Calculated properties

| Crystal | Symmetry | Theory | N(EF) [per eV per atom] |
|---|---|---|---|
| ZrNbC2 | R-3m | r2SCAN | 0.31 |
| Ca3Pt7Si4 | C2/m | r2SCAN | 0.35 |